Computed values

Formula & System & Method & Remark & Result \\
\hline
mono-F-terminated Si(111), one F per top-layer Si & etch step (*Si)SiF3 + HF(g) → *SiH + SiF4(g) (HF breaking the last Si-Si back bond; once the site has reacted with 2 F2), surface unit cell of 1.15 nm² & transition-state theory on r2SCAN+rVV10 & this method missed its lab check on barriers; a lower path may exist; an adsorbed atom starts beneath the surface & common logarithm of the reaction frequency per free site in s⁻¹ at 25 °C, gas supplied at 1 Torr -17.7; common logarithm of the reaction frequency per free site in s⁻¹ at 250 °C, gas supplied at 1 Torr -9.0; common logarithm of the reaction frequency per free site in s⁻¹ at 600 °C, gas supplied at 1 Torr -4.2; log10 of the rate constant (s⁻¹) from the adsorbed state at 25 °C -12.1; log10 of the rate constant (s⁻¹) from the adsorbed state at 250 °C -1.5; log10 of the rate constant (s⁻¹) from the adsorbed state at 600 °C 4.1 \\
OH-terminated amorphous SiO$_{2}$ (4.1 OH nm⁻²) & etch step (*O)SiF3 + SF4(g) → *OSF3 + SiF4(g) (SF4 breaking the last Si-O back bond; once the site has reacted with 2 HF), surface Si with pre-reaction bonds to F of 1.56, 1.57 and 1.57 Å and to O of 1.60 Å, of which the 1.60 Å one breaks, lateral cell area 1.45 nm² & transition-state theory on HSE06-D3(BJ)//r2SCAN+rVV10 with a CCSD(T) cluster correction & r2SCAN+rVV10 missed its lab check on barriers; one patch of a glass that a learned potential made; one site of one small amorphous model; the products lie above the transition state; the surface is metastable, as it has a lower form & decadic logarithm of the barrier-crossing frequency per vacant site in s⁻¹ from the gas at 1 Torr and 25 °C -4.1; decadic logarithm of the barrier-crossing frequency per vacant site in s⁻¹ from the gas at 1 Torr and 250 °C -2.3; decadic logarithm of the barrier-crossing frequency per vacant site in s⁻¹ from the gas at 1 Torr and 600 °C -1.1; log10 of the rate constant in s⁻¹ for reaction from the adsorbed state at 25 °C 0.8; log10 of the rate constant in s⁻¹ for reaction from the adsorbed state at 250 °C 5.2; log10 of the rate constant in s⁻¹ for reaction from the adsorbed state at 600 °C 7.6 \\